## LiUI4Cl2 (C2)
r²SCAN+rVV10 results
electrons per atom (filled shells, U 6d): 2.6
electrons per atom (filled shells, U 5f): 2.8
band centre from the valence band top (filled shells, U 5f): -0.98 eV
electrons per atom (filled shells, I 5p): 5.1
band centre from the valence band top (filled shells, I 5p): -1.41 eV
electrons per atom (filled shells, Cl 3p): 5.3

## Y2CoGeO6 (P2_1/c)
r²SCAN+U results
electrons per atom (filled shells, Ge 4p): 0.9
band centre from the valence band top (filled shells, Ge 4p): -5.14 eV
electrons per atom (filled shells, O 2p): 5.0
band centre from the valence band top (filled shells, O 2p): -2.91 eV

## Ca8Zn4Ge5Si3O28 (P1)
DFT-r2SCAN results
electrons per atom (filled shells, Si 3p): 0.9
band centre from the valence band top (filled shells, Si 3p): -3.91 eV
electrons per atom (filled shells, O 2p): 5.2
band centre from the valence band top (filled shells, O 2p): -2.26 eV

## C14H20O2S (P1)
r²SCAN+rVV10 results
electrons per atom (filled shells, C 2p): 2.9
band centre from the valence band top (filled shells, C 2p): -4.44 eV
electrons per atom (filled shells, H 1s): 0.7
band centre from the valence band top (filled shells, H 1s): -5.02 eV
electrons per atom (filled shells, O 2p): 4.8
band centre from the valence band top (filled shells, O 2p): -3.07 eV

## KTl3Be2F8 (P-3m1)
DFT-r2SCAN results
electrons per atom (filled shells, K 3p): 6.0
band centre from the valence band top (filled shells, K 3p): -10.55 eV
electrons per atom (filled shells, Tl 6s): 1.8
band centre from the valence band top (filled shells, Tl 6s): -1.57 eV
electrons per atom (filled shells, Tl 6p): 0.4
band centre from the valence band top (filled shells, Tl 6p): -2.55 eV

## Y3Ge3Si2 (P-62m)
DFT-r2SCAN results
electrons per atom (filled shells, Y 4d): 2.2
band centre from the Fermi level (filled shells, Y 4d): -2.92 eV
electrons per atom (filled shells, Ge 4s): 1.4
band centre from the Fermi level (filled shells, Ge 4s): -8.87 eV
electrons per atom (filled shells, Ge 4p): 2.8
band centre from the Fermi level (filled shells, Ge 4p): -3.52 eV

## Mg2Ru5SiB2 (P4/mbm)
DFT-r2SCAN results
electrons per atom (filled shells, Ru 4d): 7.5
band centre from the Fermi level (filled shells, Ru 4d): -2.53 eV
electrons per atom (filled shells, Si 3p): 2.7
band centre from the Fermi level (filled shells, Si 3p): -4.22 eV
electrons per atom (filled shells, B 2p): 2.5
band centre from the Fermi level (filled shells, B 2p): -4.18 eV

## Sc3NiIr2 (P4/mmm)
DFT-r2SCAN results
electrons per atom (filled shells, Sc 3d): 1.9
band centre from the Fermi level (filled shells, Sc 3d): -2.74 eV
electrons per atom (filled shells, Ni 3d): 8.9
band centre from the Fermi level (filled shells, Ni 3d): -2.05 eV
electrons per atom (filled shells, Ir 5d): 8.1
band centre from the Fermi level (filled shells, Ir 5d): -3.11 eV

## NaNp2F9 (Pnma)
r²SCAN+U results
electrons per atom (filled shells, Np 6d): 1.1
band centre from the valence band top (filled shells, Np 6d): -4.52 eV
electrons per atom (filled shells, Np 5f): 3.5
band centre from the valence band top (filled shells, Np 5f): -0.86 eV
electrons per atom (filled shells, F 2p): 5.5
band centre from the valence band top (filled shells, F 2p): -3.35 eV

## Y2RhIr3Si4 (P-4m2)
DFT-r2SCAN results
electrons per atom (filled shells, Si 3p): 2.8
band centre from the Fermi level (filled shells, Si 3p): -4.55 eV

## K2TaWO6 (Fm-3m)
r²SCAN+U results
electrons per atom (filled shells, K 3p): 5.9
band centre from the Fermi level (filled shells, K 3p): -13.89 eV
electrons per atom (filled shells, Ta 5d): 2.5
band centre from the Fermi level (filled shells, Ta 5d): -6.05 eV
electrons per atom (filled shells, W 5d): 3.2
band centre from the Fermi level (filled shells, W 5d): -6.06 eV

## Ca2MgPt3Ge4 (P-4m2)
DFT-r2SCAN results
electrons per atom (filled shells, Pt 5d): 9.1
band centre from the Fermi level (filled shells, Pt 5d): -3.83 eV
electrons per atom (filled shells, Ge 4s): 1.6
band centre from the Fermi level (filled shells, Ge 4s): -8.94 eV
electrons per atom (filled shells, Ge 4p): 3.2
band centre from the Fermi level (filled shells, Ge 4p): -3.33 eV

## YbCmS3 (Cmcm)
DFT-r2SCAN results
electrons per atom (filled shells, Yb 5d): 1.9
electrons per atom (filled shells, Yb 4f): 13.3
band centre from the Fermi level (filled shells, Yb 4f): -1.57 eV
electrons per atom (filled shells, Cm 6d): 1.8
electrons per atom (filled shells, Cm 5f): 7.1
band centre from the Fermi level (filled shells, Cm 5f): -2.50 eV

## Sr2CaPt4Zn3 (P-4m2)
DFT-r2SCAN results
electrons per atom (filled shells, Pt 5d): 9.4
band centre from the Fermi level (filled shells, Pt 5d): -3.08 eV
electrons per atom (filled shells, Zn 3d): 10
band centre from the Fermi level (filled shells, Zn 3d): -7.30 eV

## Hf2TiCu2Zn5 (P4/mbm)
DFT-r2SCAN results
electrons per atom (filled shells, Zn 3d): 9.9
band centre from the Fermi level (filled shells, Zn 3d): -7.46 eV

## Ti3Co2In3 (P-62m)
DFT-r2SCAN results
electrons per atom (filled shells, In 5p): 2.4
band centre from the Fermi level (filled shells, In 5p): -3.20 eV